Computed values

compound & symmetry & system & method & remark & result \\
\hline
Ruddlesden-Popper Ba2SnO4 & I4/mmm & Si substituting for Sn, 1 in 5 & N12 & doubtful: it includes the strain energy of another functional's geometry & substitution energy -2.08 eV \\
Ga6MoHf & P4/mmm, #123 & Ta substituting for Hf (Ta_Hf), on 1 of 4 sublattice sites & r2SCAN+D3(BJ) & - & substitution energy 0.90 eV \\
ordered In0.25Ga0.75Se & - & neutral Ga vacancy (V_Ga) (site 1 of 3) in a sheet, 32-atom supercell & HSE06 hybrid DFT & doubtful & work function 6.09 eV \\
orthorhombic perovskite sodium uranate(V) & - & - & HSE06 hybrid DFT & doubtful & calculated widest gap near the Fermi level 3.424 eV \\